DFT results

Within LDA (VWN), AgZn2InS4 [I-42m] is found to have a calculated band gap of 0.85 eV. Experimentally, Ag0.5In0.5ZnS2 (alloy) has an optical gap of 1.95 eV (solid solution of ZnS and AgInS2).

Within DFT (PBEsol), Ti2Cd [P63/mmc] is found to have a calculated band gap of 0.00 eV.

MgIrAgAl [F-43m] was studied in MS2, where its calculated band gap equals 0.00 eV.

Within HISS, WNbFe [Imma] is found to have a calculated band gap of 0.00 eV.

Mg2Mn2S3Te [Pm] was studied in hybrid DFT (HSE06), where its calculated band gap equals 1.89 eV.

Within mBEEF, Fe2CrCSn [P4/mmm] (+3% uniaxial strain along [001], other dimensions held) is found to have a calculated band gap of 0.00 eV.

Within DD-r2SCANH, CaS2 [I4/mcm] is found to have a calculated band gap of 2.65 eV.

KHI2 [I4/mcm] was studied in hybrid DFT (HSE06), where its calculated band gap equals 4.69 eV.